- orthorhombic SiSe2, Li-on-Si substitution, 1 in 12: BEEF-vdW ΔE_sub 2.05 eV
- Al6Rh5Ir [C2/m], Zn-on-Al substitution (next to 2 Ir and 6 Rh), 1 in 18: DFT (PBEsol) ΔE_sub 0.90 eV
- InCu [C2/m], Ge-on-In substitution (next to 6 Cu and 6 In), 1 in 15: DFT-LDA (remark: doubtful: it includes the strain energy of another functional's geometry) ΔE_sub 0.30 eV
- Pd5Cu3 [Cmmm], Au substituting for Cu (next to 2 Cu and 10 Pd), 1 in 12: DFT (PBEsol) ΔE_sub 0.10 eV